When the reaction As-Se + H2 → As-H + H-Se of one molecule with one As-Se bond in amorphous-phase As2Se3 (at one 2.52 Å bond picked for a low product, with the attacked As bonded to 3 Se, and the leaving Se to 2 As at an angle of 87° to the bond, at the transition state) is calculated with r²SCAN+rVV10 (remark: a learned potential made the glass), the Bader charge of the attacked As is 0.60 e, the Bader charge of the leaving Se is -0.33 e, the Bader charge of the molecule's attacking H is -0.19 e and the Bader charge of the transferred H is 0.08 e.